Relaxed structures from a DFT study of Sn at the Σ5 (310)[001] symmetric tilt grain boundary in fcc Ir

They can include metastable forms and reference structures, such as a clean host or a free molecule. Learned potentials proposed many of the starting structures, and made any amorphous part.

A periodic cell (Ir175Sn), relaxed in r2SCAN with the first 24 atoms held:
176
Lattice="7.69 6.0794 0 -7.69 6.0794 0 0 0 27.5599" pbc="T T T"
Ir -0.961 2.527 0.591
Ir 2.884 2.526 0.591
Ir -0.961 8.606 0.591
Ir 2.884 8.606 0.591
Ir -6.729 6.672 1.089
Ir -2.884 6.672 1.089
Ir 0.961 6.672 1.089
Ir 4.806 6.672 1.089
Ir -4.806 4.866 1.811
Ir -0.961 4.866 1.811
Ir 2.884 4.866 1.811
Ir -0.961 10.945 1.811
Ir -0.961 1.826 25.749
Ir -4.806 7.905 25.749
Ir -0.961 7.905 25.749
Ir 2.884 7.905 25.749
Ir -2.884 3.633 26.471
Ir 0.961 3.632 26.471
Ir -2.884 9.712 26.471
Ir 0.961 9.712 26.471
Ir -4.806 5.566 26.968
Ir -0.961 5.566 26.968
Ir 2.884 5.566 26.968
Ir 6.729 5.566 26.968
Ir -2.883 3.019 2.314
Ir 0.961 3.016 2.311
Ir -2.883 9.097 2.313
Ir 0.962 9.096 2.311
Ir -0.963 1.222 2.909
Ir -4.807 7.303 2.913
Ir -0.961 7.302 2.913
Ir 2.885 7.301 2.91
Ir -6.73 5.448 3.537
Ir -2.885 5.447 3.538
Ir 0.96 5.448 3.537
Ir 4.805 5.448 3.542
Ir -0.965 3.636 4.184
Ir 2.882 3.636 4.182
Ir -0.963 9.716 4.183
Ir 2.883 9.716 4.184
Ir 0.96 1.825 4.749
Ir 0.96 7.904 4.749
Ir 4.805 7.903 4.75
Ir -2.885 7.901 4.752
Ir -4.808 6.072 5.356
Ir -0.961 6.072 5.356
Ir 2.877 6.074 5.358
Ir 6.733 6.073 5.358
Ir -2.886 4.257 5.976
Ir 0.96 4.251 5.972
Ir 4.804 4.266 5.96
Ir 0.958 10.33 5.972
Ir -0.963 2.416 6.599
Ir 2.88 2.415 6.6
Ir -0.962 8.494 6.6
Ir 2.882 8.497 6.599
Ir -6.741 6.695 7.158
Ir -2.886 6.7 7.175
Ir 0.97 6.696 7.159
Ir 4.803 6.705 7.174
Ir -4.808 4.854 7.797
Ir -0.964 4.854 7.797
Ir 2.88 4.857 7.797
Ir -0.961 10.937 7.796
Ir -2.886 3.027 8.412
Ir 0.957 3.045 8.42
Ir -2.886 9.135 8.377
Ir 0.959 9.124 8.42
Ir -0.961 1.209 9.022
Ir -4.838 7.278 9.001
Ir -0.935 7.279 9.001
Ir 2.876 7.289 9.022
Ir -2.887 5.447 9.583
Ir -6.725 5.484 9.587
Ir 0.953 5.482 9.586
Ir 4.803 5.471 9.589
Ir -0.959 3.66 10.237
Ir 2.866 3.69 10.233
Ir 2.875 9.74 10.237
Ir -0.948 9.768 10.232
Ir 0.969 1.805 10.871
Sn -2.887 7.902 10.884
Ir 0.947 7.884 10.871
Ir 4.803 7.89 10.862
Ir -4.831 6.058 11.494
Ir -0.946 6.058 11.494
Ir 2.883 6.1 11.461
Ir 6.722 6.098 11.46
Ir -2.888 4.242 11.966
Ir 0.967 4.245 11.978
Ir 4.802 4.298 11.998
Ir 0.947 10.324 11.978
Ir -0.964 2.446 12.691
Ir 2.879 8.526 12.691
Ir 2.829 2.445 12.765
Ir -0.914 8.525 12.766
Ir -2.887 6.532 13.236
Ir -6.753 6.576 13.2
Ir 0.979 6.576 13.2
Ir 4.803 6.611 13.2
Ir -2.885 3.547 14.374
Ir 0.948 3.563 14.383
Ir -2.886 9.631 14.382
Ir 0.97 9.642 14.384
Ir -4.819 5.474 14.883
Ir -0.955 5.475 14.884
Ir 2.886 5.487 14.877
Ir 6.72 5.487 14.876
Ir 0.954 1.213 15.598
Ir -2.888 7.289 15.611
Ir 0.961 7.293 15.598
Ir 4.803 7.293 15.602
Ir -0.967 3.061 16.106
Ir 2.879 3.058 16.099
Ir -0.963 9.137 16.099
Ir 2.883 9.14 16.106
Ir -2.887 4.854 16.702
Ir 0.961 4.855 16.708
Ir 4.802 4.854 16.701
Ir 0.954 10.934 16.708
Ir -4.811 6.707 17.327
Ir -0.962 6.706 17.328
Ir 2.881 6.707 17.328
Ir 6.725 6.707 17.329
Ir -2.885 2.44 17.977
Ir 0.96 2.438 17.974
Ir -2.885 8.522 17.976
Ir 0.961 8.518 17.975
Ir -4.809 4.252 18.543
Ir -0.964 4.252 18.544
Ir 2.881 4.25 18.542
Ir -0.963 10.329 18.542
Ir -6.732 6.082 19.146
Ir -2.887 6.082 19.145
Ir 0.959 6.082 19.146
Ir 4.803 6.08 19.144
Ir -0.962 1.817 19.764
Ir -4.808 7.897 19.763
Ir -0.962 7.897 19.764
Ir 2.883 7.897 19.764
Ir -2.886 3.66 20.39
Ir 0.959 3.66 20.39
Ir -2.885 9.738 20.39
Ir 0.96 9.739 20.39
Ir -4.807 5.456 20.96
Ir -0.962 5.455 20.96
Ir 2.884 5.454 20.961
Ir 6.727 5.454 20.961
Ir 0.959 1.217 21.587
Ir -2.886 7.297 21.587
Ir 0.959 7.297 21.587
Ir 4.804 7.297 21.587
Ir -0.961 3.032 22.205
Ir 2.884 3.032 22.205
Ir -0.961 9.112 22.205
Ir 2.884 9.112 22.205
Ir -2.884 4.864 22.808
Ir 0.961 4.863 22.808
Ir 4.806 4.863 22.808
Ir 0.961 10.943 22.809
Ir -4.808 6.676 23.376
Ir -0.963 6.676 23.376
Ir 2.882 6.676 23.375
Ir 6.726 6.676 23.375
Ir -2.884 2.409 24.022
Ir 0.96 2.409 24.022
Ir -2.884 8.489 24.022
Ir 0.961 8.488 24.023
Ir -4.805 4.261 24.648
Ir -0.961 4.261 24.648
Ir 2.885 4.262 24.648
Ir -0.961 10.341 24.647
Ir -6.728 6.057 25.247
Ir -2.883 6.057 25.246
Ir 0.962 6.056 25.246
Ir 4.807 6.056 25.247

A slab (Ir175Sn), relaxed in r2SCAN with the first 24 atoms held:
176
Lattice="7.69 6.0794 0 -7.69 6.0794 0 0 0 39.18" pbc="T T F"
Ir -0.961 1.838 17.777
Ir -4.806 7.916 17.777
Ir -0.96 7.917 17.777
Ir 2.884 7.917 17.777
Ir -2.883 3.642 18.5
Ir 0.962 3.641 18.5
Ir -2.883 9.721 18.5
Ir 0.962 9.721 18.5
Ir -4.806 5.579 18.999
Ir -0.961 5.579 18.999
Ir 2.884 5.579 18.999
Ir 6.73 5.579 18.999
Ir -0.961 2.539 20.18
Ir 2.884 2.539 20.18
Ir -0.96 8.618 20.18
Ir 2.884 8.618 20.18
Ir -6.728 6.681 20.678
Ir -2.883 6.681 20.678
Ir 0.962 6.681 20.678
Ir 4.807 6.681 20.678
Ir -4.806 4.878 21.401
Ir -0.961 4.878 21.401
Ir 2.884 4.877 21.401
Ir -0.96 10.957 21.401
Ir -2.888 3.671 6.49
Ir 0.957 3.671 6.49
Ir -2.888 9.751 6.49
Ir 0.957 9.751 6.49
Ir -4.81 5.444 7.03
Ir -0.965 5.445 7.03
Ir 2.88 5.444 7.03
Ir 6.725 5.445 7.03
Ir 0.959 1.213 7.559
Ir -2.886 7.292 7.559
Ir 0.959 7.292 7.559
Ir 4.804 7.292 7.559
Ir -0.964 3.026 8.089
Ir 2.88 3.026 8.089
Ir -0.965 9.105 8.089
Ir 2.88 9.105 8.088
Ir -2.885 4.899 8.76
Ir 0.96 4.899 8.76
Ir 4.805 4.899 8.76
Ir 0.96 10.978 8.76
Ir -4.807 6.736 9.355
Ir -0.962 6.736 9.355
Ir 2.883 6.736 9.355
Ir 6.728 6.736 9.355
Ir -2.885 2.439 9.961
Ir 0.96 2.439 9.961
Ir -2.885 8.519 9.961
Ir 0.96 8.518 9.961
Ir -4.807 4.262 10.563
Ir -0.962 4.262 10.563
Ir 2.883 4.262 10.563
Ir -0.962 10.341 10.563
Ir -6.73 6.092 11.167
Ir -2.885 6.092 11.167
Ir 0.96 6.092 11.167
Ir 4.805 6.092 11.166
Ir -0.963 1.833 11.796
Ir -4.808 7.912 11.796
Ir -0.963 7.912 11.796
Ir 2.882 7.912 11.796
Ir -2.885 3.655 12.393
Ir 0.96 3.655 12.393
Ir -2.885 9.734 12.394
Ir 0.96 9.734 12.393
Ir -4.806 5.466 12.983
Ir -0.961 5.466 12.983
Ir 2.884 5.466 12.984
Ir 6.728 5.466 12.984
Ir 0.96 1.229 13.616
Ir -2.885 7.309 13.616
Ir 0.961 7.309 13.616
Ir 4.805 7.309 13.616
Ir -0.962 3.044 14.23
Ir 2.883 3.044 14.23
Ir -0.962 9.123 14.23
Ir 2.883 9.123 14.23
Ir -2.885 4.872 14.826
Ir 0.96 4.872 14.827
Ir 4.805 4.872 14.827
Ir 0.96 10.951 14.826
Ir -4.806 6.685 15.398
Ir -0.961 6.686 15.398
Ir 2.884 6.685 15.398
Ir 6.729 6.685 15.398
Ir -2.884 2.422 16.051
Ir 0.961 2.422 16.051
Ir -2.884 8.502 16.051
Ir 0.961 8.502 16.051
Ir -4.806 4.273 16.672
Ir -0.96 4.273 16.672
Ir 2.884 4.273 16.673
Ir -0.96 10.353 16.672
Ir -6.728 6.066 17.274
Ir -2.883 6.066 17.275
Ir 0.961 6.066 17.274
Ir 4.807 6.066 17.275
Ir -2.883 3.026 21.903
Ir 0.961 3.027 21.904
Ir -2.884 9.106 21.907
Ir 0.962 9.105 21.904
Ir -0.963 1.231 22.507
Ir -4.805 7.313 22.505
Ir -0.961 7.313 22.505
Ir 2.887 7.311 22.507
Ir -6.729 5.463 23.126
Ir -2.884 5.462 23.127
Ir 0.962 5.463 23.126
Ir 4.806 5.456 23.137
Ir -0.96 3.646 23.78
Ir 2.881 3.645 23.779
Ir -0.959 9.725 23.779
Ir 2.883 9.725 23.78
Ir 0.96 1.831 24.351
Ir -2.884 7.913 24.35
Ir 0.961 7.912 24.351
Ir 4.805 7.911 24.354
Ir -4.807 6.084 24.948
Ir -0.961 6.084 24.948
Ir 2.884 6.083 24.947
Ir 6.727 6.083 24.947
Ir -2.885 4.268 25.561
Ir 0.96 4.267 25.562
Ir 4.806 4.264 25.578
Ir 0.961 10.346 25.562
Ir -0.96 2.426 26.196
Ir 2.883 2.425 26.197
Ir -0.96 8.506 26.196
Ir 2.882 8.505 26.195
Ir -6.727 6.696 26.78
Ir -2.885 6.697 26.781
Ir 0.958 6.696 26.782
Ir 4.805 6.693 26.787
Ir -4.808 4.872 27.381
Ir -0.963 4.873 27.382
Ir 2.873 4.873 27.393
Ir -0.952 10.953 27.391
Ir 0.964 3.047 28.016
Ir -2.885 3.053 28.01
Ir -2.884 9.142 27.99
Ir 0.956 9.128 28.016
Ir -0.96 1.22 28.614
Ir -4.799 7.302 28.619
Ir -0.973 7.302 28.619
Ir 2.88 7.301 28.614
Ir -6.732 5.477 29.204
Ir -2.885 5.488 29.233
Ir 0.965 5.477 29.203
Ir 4.805 5.481 29.221
Ir -0.965 3.7 29.823
Ir 2.892 3.68 29.836
Ir -0.972 9.76 29.836
Ir 2.887 9.779 29.823
Ir 0.964 1.855 30.413
Ir -2.886 7.937 30.439
Ir 0.955 7.934 30.412
Ir 4.805 7.933 30.415
Ir -4.809 6.069 31.064
Ir -0.964 6.069 31.066
Ir 2.887 6.058 31.082
Ir 6.72 6.058 31.082
Ir -2.887 4.229 31.599
Ir 4.804 4.244 31.63
Ir 0.946 4.258 31.617
Ir 0.972 10.337 31.618
Ir -0.954 2.396 32.142
Ir 2.87 8.475 32.143
Ir 2.845 2.417 32.168
Ir -0.927 8.498 32.169
Ir -6.74 6.699 32.677
Ir 0.965 6.699 32.677
Ir 4.803 6.708 32.689
Sn -2.887 6.656 33.046

A slab (Ir176Sn), relaxed in r2SCAN with the first 24 atoms held:
177
Lattice="7.69 6.0794 0 -7.69 6.0794 0 0 0 39.18" pbc="T T F"
Ir -0.961 1.838 17.777
Ir -4.806 7.916 17.777
Ir -0.96 7.917 17.777
Ir 2.884 7.917 17.777
Ir -2.883 3.642 18.5
Ir 0.962 3.641 18.5
Ir -2.883 9.721 18.5
Ir 0.962 9.721 18.5
Ir -4.806 5.579 18.999
Ir -0.961 5.579 18.999
Ir 2.884 5.579 18.999
Ir 6.73 5.579 18.999
Ir -0.961 2.539 20.18
Ir 2.884 2.539 20.18
Ir -0.96 8.618 20.18
Ir 2.884 8.618 20.18
Ir -6.728 6.681 20.678
Ir -2.883 6.681 20.678
Ir 0.962 6.681 20.678
Ir 4.807 6.681 20.678
Ir -4.806 4.878 21.401
Ir -0.961 4.878 21.401
Ir 2.884 4.877 21.401
Ir -0.96 10.957 21.401
Ir -2.887 3.671 6.491
Ir 0.958 3.671 6.491
Ir -2.887 9.75 6.491
Ir 0.958 9.75 6.491
Ir -4.809 5.444 7.031
Ir -0.964 5.444 7.031
Ir 2.881 5.444 7.031
Ir 6.726 5.444 7.031
Ir 0.959 1.212 7.56
Ir -2.886 7.292 7.56
Ir 0.959 7.292 7.56
Ir 4.804 7.292 7.56
Ir -0.964 3.025 8.09
Ir 2.881 3.025 8.09
Ir -0.964 9.105 8.09
Ir 2.881 9.105 8.09
Ir -2.885 4.898 8.761
Ir 0.96 4.898 8.761
Ir 4.805 4.898 8.761
Ir 0.96 10.978 8.761
Ir -4.807 6.735 9.356
Ir -0.962 6.735 9.356
Ir 2.883 6.735 9.356
Ir 6.728 6.735 9.356
Ir -2.884 2.439 9.962
Ir 0.961 2.439 9.962
Ir -2.884 8.518 9.962
Ir 0.961 8.518 9.962
Ir -4.807 4.261 10.564
Ir -0.962 4.261 10.564
Ir 2.883 4.261 10.564
Ir -0.962 10.341 10.564
Ir -6.73 6.091 11.168
Ir -2.885 6.091 11.168
Ir 0.96 6.091 11.168
Ir 4.805 6.091 11.168
Ir -0.963 1.832 11.797
Ir -4.808 7.912 11.797
Ir -0.963 7.912 11.797
Ir 2.882 7.912 11.797
Ir -2.885 3.655 12.394
Ir 0.96 3.655 12.394
Ir -2.885 9.734 12.394
Ir 0.96 9.734 12.394
Ir -4.806 5.465 12.984
Ir -0.961 5.465 12.984
Ir 2.884 5.465 12.984
Ir 6.729 5.465 12.984
Ir 0.961 1.229 13.617
Ir -2.884 7.309 13.616
Ir 0.961 7.309 13.617
Ir 4.805 7.308 13.616
Ir -0.962 3.044 14.231
Ir 2.883 3.044 14.231
Ir -0.962 9.123 14.231
Ir 2.883 9.123 14.231
Ir -2.885 4.872 14.827
Ir 0.96 4.872 14.827
Ir 4.805 4.872 14.827
Ir 0.96 10.951 14.827
Ir -4.806 6.685 15.398
Ir -0.961 6.685 15.398
Ir 2.884 6.685 15.398
Ir 6.729 6.685 15.398
Ir -2.884 2.422 16.052
Ir 0.961 2.422 16.051
Ir -2.884 8.501 16.052
Ir 0.961 8.502 16.051
Ir -4.805 4.273 16.672
Ir -0.96 4.273 16.672
Ir 2.884 4.273 16.673
Ir -0.961 10.352 16.672
Ir -6.728 6.066 17.275
Ir -2.884 6.066 17.275
Ir 0.961 6.066 17.275
Ir 4.806 6.066 17.275
Ir -2.884 3.027 21.904
Ir 0.961 3.026 21.904
Ir -2.883 9.106 21.903
Ir 0.962 9.106 21.903
Ir -0.961 1.233 22.507
Ir -4.806 7.313 22.507
Ir -0.96 7.312 22.507
Ir 2.884 7.312 22.507
Ir -6.729 5.462 23.128
Ir -2.886 5.462 23.126
Ir 0.961 5.461 23.126
Ir 4.808 5.462 23.125
Ir -0.961 3.646 23.781
Ir 2.884 3.646 23.781
Ir -0.961 9.725 23.78
Ir 2.883 9.725 23.78
Ir 0.96 1.832 24.354
Ir -2.886 7.912 24.351
Ir 0.961 7.91 24.354
Ir 4.807 7.912 24.352
Ir -4.807 6.083 24.949
Ir -0.963 6.083 24.944
Ir 2.884 6.084 24.944
Ir 6.728 6.083 24.948
Ir -2.886 4.268 25.563
Ir 0.961 4.269 25.566
Ir 4.806 4.268 25.563
Ir 0.96 10.35 25.562
Ir -0.96 2.425 26.197
Ir 2.882 2.426 26.197
Ir -0.964 8.507 26.191
Ir 2.886 8.507 26.191
Ir -6.73 6.694 26.787
Ir -2.886 6.693 26.786
Ir 0.961 6.698 26.78
Ir 4.806 6.694 26.786
Ir -4.806 4.873 27.384
Ir -0.961 4.869 27.379
Ir 2.881 4.87 27.379
Ir -0.964 10.953 27.384
Ir 0.96 3.049 28.018
Ir -2.88 3.052 28.013
Ir -2.891 9.131 28.013
Ir 0.96 9.135 28.007
Ir -0.966 1.221 28.624
Ir -4.803 7.301 28.623
Ir -0.958 7.301 28.604
Ir 2.879 7.301 28.603
Ir -6.729 5.481 29.222
Ir -2.879 5.477 29.217
Ir 0.96 5.485 29.198
Ir 4.801 5.477 29.217
Ir -0.956 3.688 29.839
Ir 2.876 3.689 29.84
Ir -0.961 9.777 29.819
Ir 2.88 9.776 29.82
Ir 0.96 1.859 30.424
Ir -2.864 7.936 30.412
Ir 0.96 7.931 30.406
Ir 4.783 7.935 30.413
Ir -4.808 6.066 31.099
Ir -0.962 6.072 31.08
Ir 2.878 6.072 31.08
Ir 6.726 6.066 31.1
Ir -2.897 4.256 31.616
Ir 0.96 4.279 31.641
Ir 4.815 4.256 31.616
Ir 0.958 10.309 31.614
Ir -0.961 8.484 32.145
Ir 2.877 8.485 32.146
Ir -0.981 2.403 32.175
Ir 2.898 2.402 32.175
Ir -6.73 6.669 32.701
Ir -2.868 6.701 32.69
Ir 0.958 6.732 32.695
Ir 4.784 6.701 32.691
Sn 0.958 2.973 34.053

A slab (Ir175Sn), relaxed in r2SCAN with the first 24 atoms held:
176
Lattice="7.69 6.0794 0 -7.69 6.0794 0 0 0 39.18" pbc="T T F"
Ir -0.961 1.838 17.777
Ir -4.806 7.916 17.777
Ir -0.96 7.917 17.777
Ir 2.884 7.917 17.777
Ir -2.883 3.642 18.5
Ir 0.962 3.641 18.5
Ir -2.883 9.721 18.5
Ir 0.962 9.721 18.5
Ir -4.806 5.579 18.999
Ir -0.961 5.579 18.999
Ir 2.884 5.579 18.999
Ir 6.73 5.579 18.999
Ir -0.961 2.539 20.18
Ir 2.884 2.539 20.18
Ir -0.96 8.618 20.18
Ir 2.884 8.618 20.18
Ir -6.728 6.681 20.678
Ir -2.883 6.681 20.678
Ir 0.962 6.681 20.678
Ir 4.807 6.681 20.678
Ir -4.806 4.878 21.401
Ir -0.961 4.878 21.401
Ir 2.884 4.877 21.401
Ir -0.96 10.957 21.401
Ir -2.888 3.672 6.49
Ir 0.957 3.672 6.49
Ir -2.888 9.751 6.49
Ir 0.957 9.751 6.49
Ir -4.81 5.445 7.03
Ir -0.965 5.445 7.03
Ir 2.88 5.445 7.03
Ir 6.725 5.445 7.029
Ir 0.959 1.213 7.559
Ir -2.886 7.293 7.559
Ir 0.959 7.293 7.559
Ir 4.804 7.293 7.559
Ir -0.965 3.026 8.088
Ir 2.88 3.026 8.088
Ir -0.965 9.105 8.088
Ir 2.88 9.105 8.088
Ir -2.885 4.899 8.76
Ir 0.96 4.899 8.76
Ir 4.805 4.899 8.76
Ir 0.96 10.979 8.76
Ir -4.807 6.736 9.355
Ir -0.962 6.736 9.355
Ir 2.883 6.736 9.355
Ir 6.728 6.736 9.355
Ir -2.885 2.439 9.96
Ir 0.96 2.439 9.961
Ir -2.885 8.519 9.961
Ir 0.96 8.519 9.961
Ir -4.807 4.262 10.563
Ir -0.962 4.262 10.563
Ir 2.883 4.262 10.563
Ir -0.962 10.341 10.563
Ir -6.73 6.092 11.166
Ir -2.885 6.092 11.167
Ir 0.96 6.092 11.167
Ir 4.805 6.092 11.167
Ir -0.963 1.833 11.796
Ir -4.808 7.912 11.796
Ir -0.963 7.913 11.796
Ir 2.882 7.912 11.796
Ir -2.885 3.655 12.393
Ir 0.96 3.655 12.393
Ir -2.885 9.735 12.393
Ir 0.96 9.735 12.393
Ir -4.806 5.466 12.983
Ir -0.961 5.466 12.983
Ir 2.884 5.466 12.983
Ir 6.728 5.466 12.984
Ir 0.96 1.23 13.616
Ir -2.885 7.309 13.616
Ir 0.96 7.309 13.616
Ir 4.805 7.309 13.616
Ir -0.962 3.044 14.23
Ir 2.883 3.044 14.23
Ir -0.962 9.123 14.23
Ir 2.883 9.123 14.23
Ir -2.885 4.872 14.826
Ir 0.96 4.872 14.826
Ir 4.805 4.872 14.827
Ir 0.96 10.951 14.827
Ir -4.806 6.686 15.398
Ir -0.961 6.685 15.398
Ir 2.884 6.686 15.398
Ir 6.729 6.686 15.398
Ir -2.884 2.422 16.051
Ir 0.961 2.422 16.051
Ir -2.884 8.501 16.051
Ir 0.961 8.502 16.051
Ir -4.806 4.273 16.672
Ir -0.961 4.273 16.672
Ir 2.885 4.273 16.672
Ir -0.961 10.353 16.672
Ir -6.728 6.066 17.275
Ir -2.884 6.066 17.275
Ir 0.961 6.066 17.275
Ir 4.806 6.066 17.275
Ir -2.883 3.025 21.905
Ir 0.961 3.026 21.906
Ir -2.883 9.108 21.902
Ir 0.962 9.108 21.902
Ir -0.96 1.23 22.513
Ir -4.805 7.314 22.505
Ir -0.96 7.313 22.503
Ir 2.883 7.314 22.505
Ir -6.726 5.462 23.126
Ir -2.884 5.464 23.126
Ir 0.961 5.463 23.126
Ir 4.803 5.461 23.126
Ir -0.962 3.646 23.781
Ir 2.884 3.645 23.78
Ir -0.962 9.728 23.777
Ir 2.884 9.725 23.781
Ir -2.883 7.913 24.35
Ir 0.96 1.831 24.353
Ir 0.96 7.914 24.35
Ir 4.806 7.911 24.353
Ir -4.805 6.083 24.947
Ir -0.961 6.087 24.945
Ir 2.882 6.083 24.948
Ir 6.728 6.081 24.96
Ir -2.884 4.269 25.56
Ir 0.96 4.271 25.561
Ir 4.809 4.27 25.562
Ir 0.958 10.35 25.562
Ir -0.962 2.423 26.195
Ir 2.889 2.428 26.19
Ir -0.962 8.505 26.196
Ir 2.878 8.508 26.192
Ir -6.717 6.7 26.794
Ir -2.884 6.695 26.781
Ir 0.959 6.696 26.782
Ir 4.792 6.699 26.794
Ir -4.813 4.869 27.382
Ir -0.962 4.874 27.376
Ir 2.888 4.867 27.381
Ir -0.961 10.952 27.383
Ir -2.886 3.053 28.003
Ir 0.961 3.052 28.003
Ir -2.879 9.135 28.019
Ir 0.952 9.134 28.018
Ir -0.963 1.23 28.622
Ir -4.805 7.301 28.607
Ir -0.963 7.309 28.628
Ir 2.882 7.301 28.606
Ir -6.735 5.477 29.217
Ir -2.885 5.481 29.212
Ir 0.961 5.48 29.212
Ir 4.81 5.477 29.22
Ir -0.962 3.689 29.808
Ir 2.884 3.702 29.814
Ir 2.881 9.782 29.814
Ir -0.963 9.741 29.851
Ir 0.966 1.853 30.411
Ir -2.889 7.931 30.424
Ir 0.96 7.933 30.425
Ir 4.799 7.933 30.41
Ir -0.963 6.041 31.018
Ir -4.793 6.074 31.102
Ir 2.864 6.076 31.103
Ir 6.724 6.055 31.088
Ir -2.883 4.246 31.606
Ir 0.955 4.245 31.606
Ir 4.768 4.274 31.628
Ir 0.995 10.355 31.629
Ir -0.964 2.404 32.135
Ir 2.882 2.405 32.143
Ir 2.879 8.486 32.142
Ir -6.725 6.731 32.691
Ir -2.827 6.707 32.679
Ir 0.901 6.706 32.681
Ir 4.795 6.733 32.692
Sn -0.962 8.759 32.777

A slab (Ir175Sn), relaxed in r2SCAN with the first 24 atoms held:
176
Lattice="7.69 6.0794 0 -7.69 6.0794 0 0 0 39.18" pbc="T T F"
Ir -0.961 1.838 17.777
Ir -4.806 7.916 17.777
Ir -0.96 7.917 17.777
Ir 2.884 7.917 17.777
Ir -2.883 3.642 18.5
Ir 0.962 3.641 18.5
Ir -2.883 9.721 18.5
Ir 0.962 9.721 18.5
Ir -4.806 5.579 18.999
Ir -0.961 5.579 18.999
Ir 2.884 5.579 18.999
Ir 6.73 5.579 18.999
Ir -0.961 2.539 20.18
Ir 2.884 2.539 20.18
Ir -0.96 8.618 20.18
Ir 2.884 8.618 20.18
Ir -6.728 6.681 20.678
Ir -2.883 6.681 20.678
Ir 0.962 6.681 20.678
Ir 4.807 6.681 20.678
Ir -4.806 4.878 21.401
Ir -0.961 4.878 21.401
Ir 2.884 4.877 21.401
Ir -0.96 10.957 21.401
Sn -0.964 7.851 5.599
Ir -2.906 3.65 6.484
Ir 0.976 3.647 6.484
Ir 0.956 9.749 6.453
Ir -2.884 9.75 6.454
Ir -4.827 5.433 7.026
Ir -0.965 5.442 6.987
Ir 2.897 5.434 7.026
Ir 6.726 5.479 7.026
Ir -2.918 7.282 7.549
Ir 0.99 7.283 7.55
Ir 0.957 1.213 7.555
Ir 4.806 7.293 7.555
Ir -0.964 3.026 8.08
Ir 2.893 3.027 8.088
Ir 2.868 9.106 8.088
Ir -0.964 9.154 8.152
Ir -2.887 4.9 8.744
Ir 0.961 4.901 8.743
Ir 4.813 4.897 8.759
Ir 0.952 10.977 8.759
Ir -4.818 6.731 9.361
Ir -0.962 6.727 9.357
Ir 2.893 6.731 9.361
Ir 6.728 6.731 9.355
Ir -2.884 2.443 9.957
Ir 0.96 2.443 9.957
Ir -2.881 8.518 9.96
Ir 0.955 8.517 9.961
Ir -4.811 4.261 10.559
Ir -0.962 4.262 10.552
Ir 2.887 4.261 10.559
Ir -0.963 10.354 10.59
Ir -6.734 6.096 11.175
Ir -2.887 6.093 11.161
Ir 0.961 6.091 11.162
Ir 4.809 6.097 11.175
Ir -0.963 1.837 11.793
Ir -4.808 7.913 11.795
Ir -0.963 7.91 11.8
Ir 2.882 7.912 11.794
Ir -2.887 3.657 12.389
Ir 0.962 3.657 12.388
Ir -2.885 9.734 12.396
Ir 0.961 9.735 12.396
Ir -4.806 5.466 12.982
Ir -0.962 5.465 12.979
Ir 2.883 5.466 12.981
Ir 6.729 5.468 12.992
Ir 0.958 1.23 13.614
Ir -2.886 7.308 13.614
Ir 0.962 7.308 13.615
Ir 4.808 7.309 13.614
Ir -0.962 3.047 14.232
Ir 2.881 3.044 14.23
Ir -0.962 9.124 14.231
Ir 2.885 9.123 14.23
Ir -2.885 4.872 14.825
Ir 0.961 4.871 14.825
Ir 4.804 4.871 14.829
Ir 0.961 10.951 14.829
Ir -4.807 6.686 15.397
Ir -0.961 6.685 15.397
Ir 2.885 6.686 15.396
Ir 6.728 6.686 15.399
Ir -2.883 2.421 16.049
Ir 0.961 2.421 16.049
Ir -2.885 8.501 16.05
Ir 0.962 8.501 16.05
Ir -4.805 4.273 16.672
Ir -0.96 4.273 16.672
Ir 2.884 4.273 16.672
Ir -0.96 10.351 16.673
Ir -6.729 6.066 17.274
Ir -2.884 6.065 17.274
Ir 0.962 6.066 17.274
Ir 4.807 6.066 17.274
Ir -2.883 3.025 21.903
Ir 0.961 3.026 21.904
Ir -2.883 9.107 21.903
Ir 0.961 9.107 21.903
Ir -0.96 1.23 22.513
Ir -4.806 7.314 22.506
Ir -0.96 7.313 22.506
Ir 2.884 7.314 22.506
Ir -6.726 5.461 23.128
Ir -2.883 5.464 23.125
Ir 0.96 5.463 23.125
Ir 4.803 5.46 23.129
Ir -0.962 3.644 23.779
Ir 2.884 3.645 23.78
Ir -0.962 9.727 23.781
Ir 2.883 9.725 23.781
Ir 4.804 7.911 24.35
Ir 0.961 1.831 24.35
Ir -2.883 7.913 24.352
Ir 0.959 7.913 24.352
Ir -4.803 6.083 24.945
Ir -0.962 6.084 24.948
Ir 2.879 6.083 24.945
Ir 6.728 6.082 24.965
Ir -2.883 4.269 25.56
Ir 0.959 4.27 25.56
Ir 4.804 4.27 25.564
Ir 0.962 10.35 25.564
Ir -0.962 2.425 26.186
Ir 2.888 2.427 26.19
Ir -0.962 8.502 26.203
Ir 2.879 8.507 26.191
Ir -6.717 6.7 26.797
Ir -2.88 6.696 26.786
Ir 0.956 6.696 26.787
Ir 4.793 6.699 26.797
Ir -4.805 4.87 27.38
Ir -0.963 4.874 27.382
Ir 2.88 4.869 27.38
Ir -0.961 10.947 27.377
Ir -2.887 3.058 28.005
Ir 0.962 3.057 28.005
Ir -2.878 9.129 28.017
Ir 0.952 9.128 28.018
Ir -0.963 1.224 28.608
Ir -4.803 7.304 28.603
Ir -0.963 7.308 28.65
Ir 2.879 7.305 28.602
Ir -6.728 5.474 29.205
Ir -2.878 5.487 29.22
Ir 0.954 5.486 29.22
Ir 4.803 5.474 29.207
Ir -0.962 3.691 29.816
Ir 2.877 3.688 29.805
Ir 2.888 9.769 29.805
Ir -0.963 9.745 29.866
Ir 0.944 1.848 30.395
Ir 4.821 7.929 30.392
Ir -2.849 7.946 30.469
Ir 0.923 7.947 30.469
Ir 6.724 6.025 31.102
Ir -4.817 6.067 31.072
Ir -0.962 6.086 31.096
Ir 2.887 6.07 31.07
Ir -2.879 4.23 31.617
Ir 0.952 4.23 31.615
Ir 4.746 4.279 31.579
Ir 1.015 10.359 31.578
Ir -0.965 2.394 32.136
Ir 2.884 2.399 32.124
Ir 2.878 8.48 32.124
Ir -2.93 6.64 32.648
Ir 1.004 6.64 32.65
Ir -6.721 6.728 32.685
Ir 4.791 6.729 32.684
